When Ta2PdSb3 (P-4m2) is calculated with BLYP, the C33 is 188.6 GPa, the C44 is 38.76 GPa, the Voigt-Reuss-Hill Poisson ratio ν_VRH is 0.322, the polycrystalline longitudinal elastic wave velocity vl is 4.015 km/s, the aggregate shear-wave velocity VS is 2.056 km/s and the elastic-constant Debye temperature TD is 244.4 K.
When Pd7Cu (I4/mmm) (constrained to the Ag7Cu lattice) is calculated with PBEsol, the C33 is 124.0 GPa, the C44 is 47.21 GPa, the Voigt-Reuss-Hill Poisson ratio ν_VRH is 0.345, the polycrystalline longitudinal elastic wave velocity vl is 3.646 km/s, the aggregate shear-wave velocity VS is 1.774 km/s and the elastic-constant Debye temperature TD is 235.3 K.
When RuCo4Al5 (P4/mmm) is calculated with PBEsol, the C33 is 342.4 GPa, the C44 is 143.7 GPa, the Voigt-Reuss-Hill Poisson ratio ν_VRH is 0.239, the polycrystalline longitudinal elastic wave velocity vl is 7.364 km/s, the aggregate shear-wave velocity VS is 4.314 km/s and the elastic-constant Debye temperature TD is 627.7 K.
When Mg2ZrPbO6 (R3) (constrained to the Mg2ZrSnO6 lattice) is calculated with PBEsol, the C33 is 221.8 GPa, the C44 is 80.37 GPa, the Voigt-Reuss-Hill Poisson ratio ν_VRH is 0.297, the polycrystalline longitudinal elastic wave velocity vl is 6.398 km/s, the aggregate shear-wave velocity VS is 3.437 km/s and the elastic-constant Debye temperature TD is 508.6 K.
When HfTiAsSb (P6_3mc) is calculated with PBEsol, the C33 is 162.9 GPa, the C44 is 102.9 GPa, the Voigt-Reuss-Hill Poisson ratio ν_VRH is 0.294, the polycrystalline longitudinal elastic wave velocity vl is 4.528 km/s, the aggregate shear-wave velocity VS is 2.444 km/s and the elastic-constant Debye temperature TD is 297.4 K.
We ran r2SCAN on Cs2KZrOF5 (I4mm) and found that its C33 is 70.87 GPa, its C44 is 14.97 GPa, its Voigt-Reuss-Hill Poisson ratio ν_VRH is 0.287, its polycrystalline longitudinal elastic wave velocity vl is 3.836 km/s, its aggregate shear-wave velocity VS is 2.098 km/s and its elastic-constant Debye temperature TD is 256.3 K.
We ran PBEsol on Pt5InGe (P4/mmm) and found that its C33 is 290.4 GPa, its C44 is 81.52 GPa, its Voigt-Reuss-Hill Poisson ratio ν_VRH is 0.349, its polycrystalline longitudinal elastic wave velocity vl is 4.295 km/s, its aggregate shear-wave velocity VS is 2.071 km/s and its elastic-constant Debye temperature TD is 274.4 K.
We ran LDA on BaMgF2 (R-3m) and found that its C33 is 76.27 GPa, its C44 is 20.96 GPa, its Voigt-Reuss-Hill Poisson ratio ν_VRH is 0.357, its polycrystalline longitudinal elastic wave velocity vl is 4.658 km/s, its aggregate shear-wave velocity VS is 2.199 km/s and its elastic-constant Debye temperature TD is 262.5 K.
When HfSeH2 (R3m) is calculated with vdW-DF2, the C33 is 177.8 GPa, the C44 is 45.00 GPa, the Voigt-Reuss-Hill Poisson ratio ν_VRH is 0.249, the polycrystalline longitudinal elastic wave velocity vl is 4.533 km/s, the aggregate shear-wave velocity VS is 2.621 km/s and the elastic-constant Debye temperature TD is 368.3 K.
When TaPt3S3Se5 (P3m1) is calculated with rVV10, the C33 is 36.76 GPa, the C44 is 18.84 GPa and the Voigt-Reuss-Hill Poisson ratio ν_VRH is 0.257.
When Li3NbO4 (I-42m) is calculated with PBEsol, the C33 is 85.75 GPa, the C44 is 46.93 GPa, the Voigt-Reuss-Hill Poisson ratio ν_VRH is 0.290, the polycrystalline longitudinal elastic wave velocity vl is 5.711 km/s, the aggregate shear-wave velocity VS is 3.108 km/s and the elastic-constant Debye temperature TD is 459.8 K.
We ran r2SCAN on Co2WGe3 (P-4m2) and found that its C33 is 300.1 GPa, its C44 is 46.06 GPa, its Voigt-Reuss-Hill Poisson ratio ν_VRH is 0.332, its polycrystalline longitudinal elastic wave velocity vl is 5.238 km/s, its aggregate shear-wave velocity VS is 2.625 km/s and its elastic-constant Debye temperature TD is 358.4 K.